DFT results

At the r2SCAN level, an O atom (bonded to 2 In and 2 Ga; 3.97 Å from the defect) at interstitial H (charge -1; as a hydroxyl; nearest metals In at 2.5 Å, In at 2.6 Å, Ga at 2.6 Å, In at 2.6 Å and In at 2.8 Å) in amorphous mixed oxide of indium, gallium and zinc in the atomic proportions 3:2:1 (remark: not checked against measurements; a learned potential made the glass; it may ionize in a larger cell; metals trap two of the electrons, and in HSE06 such forms are almost never as stable as charge +1; without the cell's charged background, about 0.2 eV higher per unit of positive charge; with the core hole its sign may differ) shows an O 1s binding energy shift in the initial-state approximation, relative to the O mean in the pristine film of 0.39 eV and an initial-state ΔBE(O 1s) vs. the same atom without the defect of 0.10 eV.
According to r2SCAN, an O atom (bonded to 1 Ga and 2 Zn; 3.48 Å from the defect) at an O vacancy holding one H (charge +1; as H on metal; the missing O was bonded to 2 Ga and 2 Zn; nearest metals Ga at 2.2 Å, Zn at 2.4 Å, Ga at 2.4 Å, Zn at 2.6 Å and Ga at 3.5 Å) in amorphous GaZnO_x (Ga/Zn = 2/1) (remark: not checked against measurements; a learned potential made the glass; without the cell's charged background, about 0.2 eV higher per unit of positive charge; with the core hole its sign may differ) has an O 1s binding energy shift in the initial-state approximation, relative to the O mean in the pristine film of -0.56 eV and an initial-state ΔBE(O 1s) vs. the same atom without the defect of -0.25 eV.
According to r2SCAN, an O atom (bonded to 1 In, 1 Ga and 2 Zn; 2.90 Å from the defect) at interstitial H (charge -1; as H on metal; nearest metals Zn at 1.6 Å, Zn at 1.7 Å, Ga at 2.5 Å, Zn at 2.5 Å and Ga at 3.0 Å) in amorphous mixed oxide of indium, gallium and zinc in the atomic proportions 2:1:3 (remark: not checked against measurements; a learned potential made the glass; usually not the lowest form at this charge; without the cell's charged background, about 0.2 eV higher per unit of positive charge; with the core hole its sign may differ) has an O 1s binding energy shift in the initial-state approximation, relative to the O mean in the pristine film of 1.05 eV and an initial-state ΔBE(O 1s) vs. the same atom without the defect of 0.34 eV.
According to r2SCAN, an O atom (bonded to 3 In and 1 Zn; 3.33 Å from the defect) at an O vacancy holding two H (charge 0; as two H on metals; the missing O was bonded to 3 In; nearest metals In at 1.8 Å, In at 2.2 Å, In at 2.3 Å, In at 3.1 Å and In at 3.3 Å) in amorphous InZnO_x (In/Zn = 5/1) (remark: not checked against measurements; a learned potential made the glass; includes a lasting rearrangement of the glass; with the core hole its sign may differ) has an O 1s binding energy shift in the initial-state approximation, relative to the O mean in the pristine film of 0.46 eV and an initial-state ΔBE(O 1s) vs. the same atom without the defect of -0.08 eV.
According to r2SCAN, an O atom (bonded to 1 In and 2 Ga; 3.30 Å from the defect) at interstitial H (charge +1; as a hydroxyl; nearest metals Ga at 2.4 Å, In at 2.6 Å, Ga at 2.7 Å, Ga at 2.9 Å and Ga at 3.0 Å) in amorphous InGaO_x (In/Ga = 1/5) (remark: not checked against measurements; a learned potential made the glass; without the cell's charged background, about 0.2 eV higher per unit of positive charge; with the core hole its sign may differ) has an O 1s binding energy shift in the initial-state approximation, relative to the O mean in the pristine film of -0.02 eV and an initial-state ΔBE(O 1s) vs. the same atom without the defect of 0.01 eV.
At the r2SCAN level, an O atom (bonded to 3 Ga; 2.87 Å from the defect) at an O vacancy (charge +2; the missing O was bonded to 3 Ga; nearest metals Ga at 1.9 Å, Ga at 2.2 Å, Ga at 2.9 Å, Ga at 3.0 Å and Ga at 3.2 Å) in am-Ga2O3 (remark: not checked against measurements; a learned potential made the glass; includes a lasting rearrangement of the glass; without the cell's charged background, about 0.2 eV higher per unit of positive charge; with the core hole its sign may differ) shows an O 1s binding energy shift in the initial-state approximation, relative to the O mean in the pristine film of 0.90 eV and an initial-state ΔBE(O 1s) vs. the same atom without the defect of 0.35 eV.
At the r2SCAN level, an O atom (bonded to 1 In, 2 Ga and 1 Zn; 3.83 Å from the defect) at an O vacancy with one H 3.9 Å away (charge -1; as H on metal; the missing O was bonded to 1 Ga and 3 Zn; the metals nearest to the vacant site are Ga at 1.6 Å, Zn at 1.6 Å, Ga at 2.0 Å, Ga at 3.2 Å and Ga at 3.3 Å) in amorphous In-Ga-Zn oxide (In:Ga:Zn = 1:3:2) (remark: not checked against measurements; a learned potential made the glass; it may ionize in a larger cell; metals trap two of the electrons, and in HSE06 such forms are almost never as stable as charge +1; without the cell's charged background, about 0.2 eV higher per unit of positive charge; with the core hole its sign may differ) shows an O 1s binding energy shift in the initial-state approximation, relative to the O mean in the pristine film of 0.02 eV and an initial-state ΔBE(O 1s) vs. the same atom without the defect of 0.01 eV.
According to r2SCAN, an O atom (bonded to 1 In and 3 Zn; 3.79 Å from the defect) at interstitial H (charge -1; as H on metal; nearest metals In at 1.8 Å, Zn at 1.9 Å, Zn at 2.1 Å, In at 2.9 Å and In at 2.9 Å) in amorphous InZnO_x (In/Zn = 1/2) (remark: not checked against measurements; a learned potential made the glass; usually not the lowest form at this charge; without the cell's charged background, about 0.2 eV higher per unit of positive charge; with the core hole its sign may differ) has an O 1s binding energy shift in the initial-state approximation, relative to the O mean in the pristine film of -0.18 eV and an initial-state ΔBE(O 1s) vs. the same atom without the defect of -0.06 eV.
According to r2SCAN, an O atom (bonded to 2 Ga and 1 Zn; 3.70 Å from the defect) at interstitial H (charge -1; as a hydroxyl; nearest metals Zn at 2.6 Å, In at 2.6 Å, Ga at 2.6 Å, Zn at 2.6 Å and Ga at 2.7 Å) in amorphous mixed oxide of indium, gallium and zinc in the atomic proportions 5:1:3 (remark: not checked against measurements; a learned potential made the glass; it may ionize in a larger cell; metals trap two of the electrons, and in HSE06 such forms are almost never as stable as charge +1; includes a lasting rearrangement of the glass; without the cell's charged background, about 0.2 eV higher per unit of positive charge; with the core hole its sign may differ) has an O 1s binding energy shift in the initial-state approximation, relative to the O mean in the pristine film of 0.71 eV and an initial-state ΔBE(O 1s) vs. the same atom without the defect of 0.00 eV.
At the r2SCAN level, an O atom (bonded to 2 In and 2 Zn; 3.17 Å from the defect) at interstitial H (charge +1; as a hydroxyl; nearest metals In at 2.4 Å, Zn at 2.5 Å, Zn at 2.6 Å, In at 2.6 Å and In at 2.6 Å) in amorphous mixed oxide of indium, gallium and zinc in the atomic proportions 3:1:1 (remark: not checked against measurements; a learned potential made the glass; without the cell's charged background, about 0.2 eV higher per unit of positive charge; with the core hole its sign may differ) shows an O 1s binding energy shift in the initial-state approximation, relative to the O mean in the pristine film of -0.28 eV and an initial-state ΔBE(O 1s) vs. the same atom without the defect of 0.00 eV.
At the r2SCAN level, an O atom (bonded to 1 In, 1 Ga and 1 Zn; to 1 In, 2 Ga and 1 Zn without the defect; 2.70 Å from the defect) at interstitial H (charge -1; as H on metal; nearest metals Zn at 1.6 Å, In at 1.9 Å, Zn at 2.5 Å, Ga at 3.5 Å and Ga at 3.5 Å) in amorphous InGaZnO4 (remark: not checked against measurements; a learned potential made the glass; usually not the lowest form at this charge; without the cell's charged background, about 0.2 eV higher per unit of positive charge; with the core hole its sign may differ) shows an O 1s binding energy shift in the initial-state approximation, relative to the O mean in the pristine film of -0.17 eV and an initial-state ΔBE(O 1s) vs. the same atom without the defect of -0.35 eV.
According to r2SCAN, an O atom (bonded to 2 In and 2 Zn; to 3 In and 1 Zn without the defect; 3.34 Å from the defect) at an O vacancy (charge 0; the missing O was bonded to 4 In; nearest metals In at 1.8 Å, In at 2.0 Å, In at 2.4 Å, In at 2.7 Å and In at 3.9 Å) in amorphous mixed oxide of indium, gallium and zinc in the atomic proportions 10:1:1 (remark: not checked against measurements; a learned potential made the glass; with the core hole its sign may differ) has an O 1s binding energy shift in the initial-state approximation, relative to the O mean in the pristine film of 0.09 eV and an initial-state ΔBE(O 1s) vs. the same atom without the defect of -0.02 eV.
At the r2SCAN level, an O atom (bonded to 4 Zn; 2.72 Å from the defect) at interstitial H (charge -1; as H on metal; nearest metals Zn at 1.6 Å, In at 1.9 Å, Zn at 2.2 Å, In at 3.2 Å and In at 3.2 Å) in amorphous InZnO_x (In/Zn = 1/1) (remark: not checked against measurements; a learned potential made the glass; usually not the lowest form at this charge; without the cell's charged background, about 0.2 eV higher per unit of positive charge; with the core hole its sign may differ) shows an O 1s binding energy shift in the initial-state approximation, relative to the O mean in the pristine film of 0.20 eV and an initial-state ΔBE(O 1s) vs. the same atom without the defect of -0.20 eV.
At the r2SCAN level, an O atom (bonded to 2 In and 1 Ga; 3.96 Å from the defect) at an O vacancy holding one H (charge +1; as H on metal; the missing O was bonded to 1 In and 2 Ga; nearest metals Ga at 1.8 Å, In at 1.9 Å, Ga at 2.8 Å, Ga at 3.3 Å and Ga at 3.4 Å) in amorphous In-Ga-Zn oxide (In:Ga:Zn = 2:3:1) (remark: not checked against measurements; a learned potential made the glass; without the cell's charged background, about 0.2 eV higher per unit of positive charge; with the core hole its sign may differ) shows an O 1s binding energy shift in the initial-state approximation, relative to the O mean in the pristine film of -0.17 eV and an initial-state ΔBE(O 1s) vs. the same atom without the defect of -0.14 eV.
At the r2SCAN level, an O atom (bonded to 1 Ga and 2 Zn; 3.51 Å from the defect) at an O vacancy (charge 0; the missing O was bonded to 2 Ga and 1 Zn; nearest metals Ga at 1.6 Å, Ga at 1.8 Å, Zn at 2.5 Å, Zn at 3.0 Å and Zn at 3.4 Å) in amorphous GaZnO_x (Ga/Zn = 1/5) (remark: not checked against measurements; a learned potential made the glass; with the core hole its sign may differ) shows an O 1s binding energy shift in the initial-state approximation, relative to the O mean in the pristine film of 0.18 eV and an initial-state ΔBE(O 1s) vs. the same atom without the defect of 0.34 eV.
At the r2SCAN level, an O atom (bonded to 3 In and 1 Zn; to 2 In and 1 Zn without the defect; 2.95 Å from the defect) at interstitial H (charge -1; as H on metal; nearest metals In at 1.8 Å, In at 1.9 Å, In at 3.0 Å, In at 3.4 Å and Zn at 3.7 Å) in amorphous InZnO_x (In/Zn = 2/1) (remark: not checked against measurements; a learned potential made the glass; usually not the lowest form at this charge; includes a lasting rearrangement of the glass; without the cell's charged background, about 0.2 eV higher per unit of positive charge; with the core hole its sign may differ) shows an O 1s binding energy shift in the initial-state approximation, relative to the O mean in the pristine film of 0.06 eV and an initial-state ΔBE(O 1s) vs. the same atom without the defect of 0.24 eV.
At the r2SCAN level, an O atom (bonded to 1 In and 3 Zn; to 2 In and 2 Zn without the defect; 2.64 Å from the defect) at an O vacancy (charge 0; the missing O was bonded to 4 Zn; nearest metals Zn at 1.2 Å, Zn at 1.5 Å, Zn at 2.6 Å, Zn at 3.0 Å and Zn at 3.0 Å) in amorphous In-Zn oxide (In:Zn = 1:3) (remark: not checked against measurements; a learned potential made the glass; it may ionize in a larger cell; includes a lasting rearrangement of the glass; with the core hole its sign may differ) shows an O 1s binding energy shift in the initial-state approximation, relative to the O mean in the pristine film of 0.37 eV and an initial-state ΔBE(O 1s) vs. the same atom without the defect of 0.22 eV.
According to r2SCAN, an O atom (bonded to 3 Ga; 3.28 Å from the defect) at an O vacancy (charge +2; the missing O was bonded to 3 Ga; nearest metals Ga at 2.2 Å, Ga at 2.4 Å, Ga at 2.5 Å, Ga at 2.5 Å and Ga at 2.8 Å) in amorphous Ga-Zn oxide (Ga:Zn = 5:1) (remark: not checked against measurements; a learned potential made the glass; includes a lasting rearrangement of the glass; without the cell's charged background, about 0.2 eV higher per unit of positive charge; with the core hole its sign may differ) has an O 1s binding energy shift in the initial-state approximation, relative to the O mean in the pristine film of 0.55 eV and an initial-state ΔBE(O 1s) vs. the same atom without the defect of -0.19 eV.
At the r2SCAN level, an O atom (bonded to 3 In and 1 Zn; 2.81 Å from the defect) at interstitial H (charge +1; as a hydroxyl; nearest metals Zn at 2.2 Å, In at 2.5 Å, Zn at 2.5 Å, In at 2.5 Å and In at 2.6 Å) in amorphous mixed oxide of indium, gallium and zinc in the atomic proportions 5:1:6 (remark: not checked against measurements; a learned potential made the glass; without the cell's charged background, about 0.2 eV higher per unit of positive charge; with the core hole its sign may differ) shows an O 1s binding energy shift in the initial-state approximation, relative to the O mean in the pristine film of -0.06 eV and an initial-state ΔBE(O 1s) vs. the same atom without the defect of -0.04 eV.
According to r2SCAN, an O atom (bonded to 1 In and 2 Ga; 2.62 Å from the defect) at an O vacancy (charge +2; the missing O was bonded to 1 In and 3 Ga; nearest metals Ga at 2.2 Å, Ga at 2.3 Å, Ga at 2.3 Å, In at 2.7 Å and Ga at 3.0 Å) in amorphous InGaO_x (In/Ga = 1/1) (remark: not checked against measurements; a learned potential made the glass; without the cell's charged background, about 0.2 eV higher per unit of positive charge; with the core hole its sign may differ) has an O 1s binding energy shift in the initial-state approximation, relative to the O mean in the pristine film of 0.99 eV and an initial-state ΔBE(O 1s) vs. the same atom without the defect of 0.49 eV.
According to r2SCAN, an O atom (bonded to 2 Ga and 1 Zn; 3.79 Å from the defect) at an O vacancy (charge 0; the missing O was bonded to 3 Ga; nearest metals Ga at 1.2 Å, Ga at 1.7 Å, Ga at 3.0 Å, Zn at 3.1 Å and Ga at 3.5 Å) in amorphous mixed oxide of indium, gallium and zinc in the atomic proportions 1:4:1 (remark: not checked against measurements; a learned potential made the glass; with the core hole its sign may differ) has an O 1s binding energy shift in the initial-state approximation, relative to the O mean in the pristine film of 0.26 eV and an initial-state ΔBE(O 1s) vs. the same atom without the defect of -0.13 eV.
At the r2SCAN level, an O atom (bonded to 4 In; 2.88 Å from the defect) at an O vacancy holding two H (charge +2; as one H on metal and a hydroxyl; the missing O was bonded to 3 In; nearest metals In at 2.1 Å, In at 2.1 Å, In at 2.2 Å, In at 3.0 Å and In at 3.5 Å) in amorphous mixed oxide of indium, gallium and zinc in the atomic proportions 4:1:1 (remark: not checked against measurements; a learned potential made the glass; the structure isn't a minimum in HSE06; without the cell's charged background, about 0.2 eV higher per unit of positive charge; with the core hole its sign may differ) shows an O 1s binding energy shift in the initial-state approximation, relative to the O mean in the pristine film of 0.27 eV and an initial-state ΔBE(O 1s) vs. the same atom without the defect of 0.21 eV.
According to r2SCAN, an O atom (neighbours Zn at 1.92 Å (which has 3 O), Ga at 1.93 Å (4 O), Zn at 2.11 Å (5 O), In at 2.17 Å (6 O); 2.55 Å from the defect) at an O vacancy holding one H (charge -1; as H on metal; the missing O was bonded to 1 In, 1 Ga and 2 Zn; nearest metals In at 1.7 Å, Zn at 2.1 Å, Zn at 2.2 Å, Ga at 2.6 Å and Ga at 3.5 Å) in amorphous mixed oxide of indium, gallium and zinc in the atomic proportions 1:1:2 (remark: not checked against measurements; a learned potential made the glass; metals trap two of the electrons, and in HSE06 such forms are almost never as stable as charge +1; without the cell's charged background, about 0.2 eV higher per unit of positive charge; with the core hole its sign may differ) has an O 1s binding energy shift in the initial-state approximation, relative to the O mean in the pristine film of -0.07 eV and an initial-state ΔBE(O 1s) vs. the same atom without the defect of -0.86 eV.
According to r2SCAN, an O atom (bonded to 1 In and 2 Zn; 2.84 Å from the defect) at an O vacancy holding one H (charge -1; as H on metal; the missing O was bonded to 4 Zn; nearest metals Zn at 1.6 Å, Zn at 1.8 Å, Zn at 1.8 Å, Zn at 2.3 Å and Zn at 3.1 Å) in amorphous mixed oxide of indium, gallium and zinc in the atomic proportions 1:3:6 (remark: not checked against measurements; a learned potential made the glass; metals trap two of the electrons, and in HSE06 such forms are almost never as stable as charge +1; without the cell's charged background, about 0.2 eV higher per unit of positive charge; with the core hole its sign may differ) has an O 1s binding energy shift in the initial-state approximation, relative to the O mean in the pristine film of -0.64 eV and an initial-state ΔBE(O 1s) vs. the same atom without the defect of -0.27 eV.
At the r2SCAN level, an O atom (bonded to 2 In and 1 Ga; 3.80 Å from the defect) at an O vacancy with one H 4.0 Å away (charge -1; as H on metal; the missing O was bonded to 2 In and 2 Zn; the metals nearest to the vacant site are In at 1.3 Å, In at 1.7 Å, In at 2.8 Å, Zn at 3.8 Å and Ga at 3.8 Å) in amorphous mixed oxide of indium, gallium and zinc in the atomic proportions 3:1:2 (remark: not checked against measurements; a learned potential made the glass; metals trap two of the electrons, and in HSE06 such forms are almost never as stable as charge +1; without the cell's charged background, about 0.2 eV higher per unit of positive charge; with the core hole its sign may differ) shows an O 1s binding energy shift in the initial-state approximation, relative to the O mean in the pristine film of -0.43 eV and an initial-state ΔBE(O 1s) vs. the same atom without the defect of -0.45 eV.
At the r2SCAN level, an O atom (bonded to 1 In and 2 Ga; 3.48 Å from the defect) at interstitial H (charge -1; as a hydroxyl; nearest metals Ga at 2.4 Å, Ga at 2.4 Å, Ga at 2.5 Å, Ga at 2.7 Å and In at 2.9 Å) in amorphous InGaO_x (In/Ga = 1/2) (remark: not checked against measurements; a learned potential made the glass; metals trap two of the electrons, and in HSE06 such forms are almost never as stable as charge +1; includes a lasting rearrangement of the glass; without the cell's charged background, about 0.2 eV higher per unit of positive charge; with the core hole its sign may differ) shows an O 1s binding energy shift in the initial-state approximation, relative to the O mean in the pristine film of 0.22 eV and an initial-state ΔBE(O 1s) vs. the same atom without the defect of 0.32 eV.
At the r2SCAN level, an O atom (bonded to 1 Ga and 3 Zn; 3.89 Å from the defect) at interstitial H (charge +1; as a hydroxyl; nearest metals Zn at 2.5 Å, Zn at 2.5 Å, Zn at 2.5 Å, Zn at 2.8 Å and Zn at 2.8 Å) in amorphous GaZnO_x (Ga/Zn = 1/2) (remark: not checked against measurements; a learned potential made the glass; without the cell's charged background, about 0.2 eV higher per unit of positive charge; with the core hole its sign may differ) shows an O 1s binding energy shift in the initial-state approximation, relative to the O mean in the pristine film of 0.20 eV and an initial-state ΔBE(O 1s) vs. the same atom without the defect of 0.01 eV.
At the r2SCAN level, an O atom (bonded to 2 Ga and 2 Zn; 3.06 Å from the defect) at an O vacancy holding two H (charge 0; as two H on metals; the missing O was bonded to 2 Ga and 1 Zn; nearest metals Ga at 1.8 Å, Zn at 2.0 Å, Zn at 3.0 Å, Zn at 3.1 Å and Ga at 3.2 Å) in amorphous Ga-Zn oxide (Ga:Zn = 1:1) (remark: not checked against measurements; a learned potential made the glass; includes a lasting rearrangement of the glass; with the core hole its sign may differ) shows an O 1s binding energy shift in the initial-state approximation, relative to the O mean in the pristine film of 1.01 eV and an initial-state ΔBE(O 1s) vs. the same atom without the defect of -0.05 eV.
According to r2SCAN, an O atom (bonded to 4 In; 3.37 Å from the defect) at an O vacancy holding one H (charge +1; as H on metal; the missing O was bonded to 4 In; nearest metals In at 2.0 Å, In at 2.4 Å, In at 2.5 Å, In at 2.6 Å and In at 3.4 Å) in am-In2O3 (remark: not checked against measurements; a learned potential made the glass; without the cell's charged background, about 0.2 eV higher per unit of positive charge; with the core hole its sign may differ) has an O 1s binding energy shift in the initial-state approximation, relative to the O mean in the pristine film of 0.23 eV and an initial-state ΔBE(O 1s) vs. the same atom without the defect of 0.10 eV.